We ran r²SCAN on W2TaS2Se4 (space group P3m1, #156) and found that its electronic DOS in a window of about ±0.2 eV centered on the Fermi energy is 0.298 states/eV per atom.

We ran WC on Eu2In6Cd intermetallic (space group P-3m1, #164) and found that its magnetization M is 1.55 Bohr magnetons per atom.